## monoclinic zirconium dioxide, O(i), charge -1, spin 1/2, about C1 symmetry, nucleus: Zr with 7 O at 2.06 to 2.29 Å, 3.19 Å from the atom with the most spin
DFT-HSE06 results
remark: this charge is never the stable one; the isotropic part is numerically unsure by about 3 MHz; the isotropic part lacks core polarization
principal ⁹¹Zr hyperfine value (smallest in size): 6.11 MHz
principal ⁹¹Zr hyperfine value (middle in size): 6.22 MHz
principal ⁹¹Zr hyperfine value (largest in size): 6.86 MHz

## HfZrO4 (space group Pc), F on O's site next to interstitial H, polar orthorhombic phase, Hf and Zr in alternate (001) planes, charge +1, spin 1/2, on the O site with 1 Hf and 2 Zr at a mean 2.11 Å, about C1 symmetry, nucleus: Zr with 7 O at 2.07 to 2.21 Å, 3.34 Å from the atom with the most spin
DFT-HSE06 results
remark: hardly checked against measurements for such a metal; this charge is never the stable one; much of the isotropic part may be the PAW potential's error; the isotropic part is numerically unsure by about 3 MHz; the orbital term is left out, and may be large; the isotropic part lacks core polarization
principal ⁹¹Zr hyperfine value (smallest in size): 11.0 MHz
principal ⁹¹Zr hyperfine value (middle in size): 17.1 MHz
principal ⁹¹Zr hyperfine value (largest in size): 20.3 MHz